Computed values

Formula	System	Theory	Remark	Minimum removal energy over the sites sampled, any ligands coming from the surface [eV]
initially bare Si(100), with buckled dimers (p(2×2)), after adsorbing 6.8 Br per nm²	removal of one surface atom as SiBr4(g), 1.18 nm² cell	HSE06//r²SCAN+rVV10	not checked against measurements; an upper bound	5.53
initially bare Cu(111), after adsorbing 6.1 F per nm²	removal of one surface atom as CuF2(g), 0.66 nm² cell	RPBE//r²SCAN+rVV10	not checked against measurements; an upper bound	2.61
initially clean m-HfO₂(1̄11) with an adsorbed HCl density of 5.3 × 10¹⁴ cm⁻²	removal of one surface atom as HfCl4(g), periodic surface cell, 1.31 nm² in area	r²SCAN+rVV10	not checked against measurements; a rebuilt layer, which a real surface needn't reach; an upper bound	5.84
Ge(100)-p(2×2) + 3.1 F/nm², adsorbed on the bare buckled-dimer surface	removal of one surface atom as GeF2(g), periodic surface cell, 1.28 nm² in area	RPBE//r²SCAN+rVV10	not checked against measurements; an upper bound	1.76
Ir(111) + 11.8 I/nm² (adsorbed on the bare surface)	removal of one surface atom as IrI3(g), periodic surface cell, 0.76 nm² in area	r²SCAN+rVV10	not checked against measurements; a rebuilt layer, which a real surface needn't reach; an upper bound	3.24
initially bare wurtzite ZnO(101̄0) with 8.9 O/nm² each replaced by 2 F	removal of one surface atom as ZnF2(g), periodic surface cell, 1.34 nm² in area	HSE06//r²SCAN+rVV10	not checked against measurements; an upper bound	3.04
structurally rearranged OH-functionalized amorphous SiO₂ that has adsorbed 4.1 HCl molecules per square nanometer	removal of one surface atom as H2O(g), periodic surface cell, 1.45 nm² in area	RPBE//r²SCAN+rVV10	not checked against measurements; a rebuilt layer, which a real surface needn't reach; an upper bound; one patch of a glass that a learned potential made	0.52
hydroxyl-covered (111) facet of bixbyite-structured In₂O₃ carrying 3.4 bridged OH groups per square nanometer, after taking up 1.1 HF per square nanometer	removal of one surface atom as H2O(g), periodic surface cell, 1.78 nm² in area	r²SCAN+rVV10	not checked against measurements; a rebuilt layer, which a real surface needn't reach; an upper bound	1.49
slab of Si₀.₅Ge₀.₅(100)-(2×1) with each dimer atom's dangling bond saturated by one Cl and a further 3.3 O atoms adsorbed per nm²	removal of one surface atom as SiCl(g), periodic surface cell, 1.23 nm² in area	RPBE//r²SCAN+rVV10	not checked against measurements; a rebuilt layer, which a real surface needn't reach; an upper bound; one random arrangement of the alloy	4.40
initially bare RuAl(110), after adsorbing 1.0 N per nm²	removal of one surface atom as Ru(g), 1.00 nm² cell	r²SCAN+rVV10	not checked against measurements; an upper bound; r2SCAN+rVV10's magnetism here may be an artefact	8.21
Pt(111) + 30.0 O/nm² (adsorbed on the bare surface)	removal of one surface atom as Pt(g), periodic surface cell, 0.80 nm² in area	r²SCAN+rVV10	not checked against measurements; a rebuilt layer, which a real surface needn't reach; an upper bound; its electronic state is in doubt; r2SCAN+rVV10's magnetism here may be an artefact	8.99
initially clean m-ZrO₂(1̄11) with an adsorbed HCl density of 5.3 × 10¹⁴ cm⁻²	removal of one surface atom as H2O(g), periodic surface cell, 1.33 nm² in area	HSE06//r²SCAN+rVV10	not checked against measurements; a rebuilt layer, which a real surface needn't reach; an upper bound	1.19
surface obtained from bare a-InGaZnO₄ by exchanging 3.4 O per nm² for 2 Cl apiece	removal of one surface atom as GaCl3(g), periodic surface cell, 1.16 nm² in area	RPBE//r²SCAN+rVV10	not checked against measurements; a rebuilt layer, which a real surface needn't reach; an upper bound; one patch of a glass that a learned potential made	1.29
rearranged NH₂/NH-terminated amorphous Si₃N₄ after adsorption of 5.2 HCl/nm²	removal of one surface atom as NH3(g), periodic surface cell, 1.16 nm² in area	r²SCAN+rVV10	not checked against measurements; a rebuilt layer, which a real surface needn't reach; an upper bound; one patch of a glass that a learned potential made	1.39
AlN(10-10), with one F on each top Al and one H on each top N, after replacing 3.2 N per nm² by 3 F each	removal of one surface atom as AlF3(g), periodic surface cell, 0.93 nm² in area	r²SCAN+rVV10	not checked against measurements; a rebuilt layer, which a real surface needn't reach; an upper bound	2.25
initially bare Ru(0001), after adsorbing 11.9 F per nm²	removal of one surface atom as RuF4(g), 0.76 nm² cell	RPBE//r²SCAN+rVV10	not checked against measurements; an upper bound	2.80
Rh(100) + 10.5 O/nm² (adsorbed on the bare surface)	removal of one surface atom as RhO2(g), periodic surface cell, 1.15 nm² in area	rev-vdW-DF2//r²SCAN+rVV10	not checked against measurements; a rebuilt layer, which a real surface needn't reach; an upper bound; r2SCAN+rVV10's magnetism here may be an artefact	5.64
structurally rearranged OH-functionalized amorphous Ta₂O₅ that has adsorbed 1.6 HF molecules per square nanometer	removal of one surface atom as H2O(g), periodic surface cell, 1.27 nm² in area	rev-vdW-DF2//r²SCAN+rVV10	not checked against measurements; an upper bound; one patch of a glass that a learned potential made	0.96
initially bare MgO(100), after adsorbing 2.8 HF per nm²	removal of one surface atom as MgF2(g), 1.41 nm² cell	rev-vdW-DF2//r²SCAN+rVV10	not checked against measurements; a rebuilt layer, which a real surface needn't reach; an upper bound	3.78
initially bare rutile SnO2(110), after adsorbing 4.7 HCl per nm²	removal of one surface atom as H2O(g), 1.29 nm² cell	RPBE//r²SCAN+rVV10	not checked against measurements; an upper bound; sensitive to the slab's thickness	0.92
F-covered InP(110) at a coverage of 4.1 F atoms/nm², starting from the clean surface	removal of one surface atom as PF3(g), periodic surface cell, 1.47 nm² in area	rev-vdW-DF2//r²SCAN+rVV10	not checked against measurements; a rebuilt layer, which a real surface needn't reach; an upper bound	0.39
Mo(110)-(2×1)-O (0.5 ML, threefold hollow sites) after adsorption of 14.3 F atoms/nm²	removal of one surface atom as MoOF4(g), periodic surface cell, 1.12 nm² in area	r²SCAN+rVV10	not checked against measurements; a rebuilt layer, which a real surface needn't reach; an upper bound	3.78
initially bare anatase TiO2(101), after adsorbing 3.4 HBr per nm²	removal of one surface atom as H2O(g), 1.16 nm² cell	HSE06//r²SCAN+rVV10	not checked against measurements; an upper bound	1.28
4H-SiC(0001), with one H on each top Si atom, after adsorbing 3.1 HCl per nm²	removal of one surface atom as SiH2Cl(g), periodic surface cell, 0.98 nm² in area	rev-vdW-DF2//r²SCAN+rVV10	not checked against measurements; a rebuilt layer, which a real surface needn't reach; an upper bound; on the hexagonally stacked one of this polytype's two terraces	2.93